Compound; Space group; System; Functional; Surface energy per unit area [J/m²]
sodium tetrahydrogallate (NaGaH4); Cmcm, No. 63; (100)-oriented surface, outermost layer H, subsurface NaGaH2; r2SCAN; 0.11